First-principles data

Compound & Space group & Theory & Remark & Formation energy [eV per atom] \\
\hline
Ga1 Mg4 Sn1 & #123 & MS-B86bl & - & -0.1 \\
Ir1 Ru1 Sc1 Zr1 & #216 & r2SCAN+rVV10 & - & -0.9 \\
Mg1 Pb4 S3 Se2 & #107 & PET-OMAD-S (machine-learned potential) & - & -0.7 \\
Pb2 S1 Se2 Zn1 & #44 & PET-MAD-S 1.6 (machine-learned potential) & - & -0.6 \\
AlTe (aluminum monotelluride) & #160 & HSE06+D3(BJ) & doubtful: it includes the strain energy of another functional's geometry & -0.4 \\
ordered MgAs$_{0.5}$P$_{3.5}$ & #1 & BEEF-vdW & - & -0.3 \\
MgCrCl6 & R-3 & MACE-MPA-0 (machine-learned potential) & - & -1.3 \\
Pt2 Sc1 Zn1 & #139 & r2SCAN+SOC & - & -1.0 \\
Li2In2Se3Te & C2 & DFT-LDA & doubtful: it includes the strain energy of another functional's geometry & -0.8 \\
Ag1 La2 Sn3 & #8 & HSE06 hybrid DFT & - & -0.7 \\
Ag2 Cd1 Pb1 S4 & #121 & r2SCAN meta-GGA & - & -0.3 \\
Pb1 Ta5 & #65 & r2SCAN+SOC & - & 0.1 \\